Task: estimate the GGA-PBE result for SnGe₂SeTe₂(112̄0) surface (P3m1, #156) (8.4 Å slab).
Answer: valence band maximum below the vacuum level 4.8 eV

Task: estimate the revPBE result for fcc copper(110) surface (6.3 Å slab).
Answer: E_vac − E_F 4.0 eV
Measurements on the (110) surface of Cu (Fm-3m) find a work function of 4.7 eV (fcc, (110) face).

Task: estimate the GGA-PBE result for a neutral Mo vacancy defect (Vac_Mo) in ordered Mo₀.₅W₀.₅O₃ (P4mm, #99) (simulation box of 32 atoms).
Answer: theoretical maximum gap around the Fermi energy 0.595 eV and theoretical electronic gap between occupied and empty levels 0.000 eV

Task: estimate the SevenNet-0 (machine-learned potential) result for a neutral Zn vacancy defect (Vac_Zn) in ordered Mg₀.₅Zn₀.₅O (Pmn2₁, #31) (+2% biaxial strain in the (001) plane (hexagonal {0001}), 32-atom supercell, referenced to the pure elements).
Answer: formation energy 5.5 eV

Q: What does rev-vdW-DF2 give for the (110) surface of ZnSnSb2 (I-42d) (6.7 Å film) (remark: doubtful: it includes the strain energy of another functional's geometry)?
A: The γ_surf is 0.6 J m-2.

Q: What does HSE06@PBE give for tetragonal strontium acetylide(110) surface (11.6 Å slab)?
A: The electron affinity is 2.6 eV.

Task: estimate the GGA-PBE result for Cs₃OCl(010) surface (Pnma, #62) (6.7 Å slab).
Answer: valence band maximum below the vacuum level 2.1 eV

Task: estimate the HSE03 result for a (001) film of CsI (about 8 Å thick, with K for the outermost Cs).
Answer: valence band maximum below the vacuum level 6.3 eV

Q: What does GGA-PBE give for ordered SnS₁.₂₅Se₀.₇₅ (R3m, #160)?
A: The elastic modulus C44 is 19.33 GPa, the ν_VRH is 0.237, the polycrystalline longitudinal sound velocity is 3.730 km/s, the transverse elastic wave velocity in the polycrystal is 2.190 km/s, the Debye temperature from elastic constants is 244.4 K and the orientationally averaged effective hole mass (harmonic average) is 0.759 m0.

Task: estimate the r2SCAN meta-GGA result for the neutral C interstitial (Cᵢ) in CaMg₁₄Mn (Amm2, #38) (simulation box of 32 atoms) (remark: doubtful).
Answer: total magnetic moment per cell 7.644 μB

Task: estimate the PBE+D3(BJ) result for an isolated sheet of Hf₃ZrSe₇Te (Cm, #8) (thickness 1 layer) (remark: doubtful).
Answer: mean density of states in a window of roughly ±0.2 eV centred on E_F 0.097 states/eV per atom

Task: estimate the GGA-PBEsol result for SrCdSi₃ (I4mm, #107).
Answer: E_f -0.2 eV/atom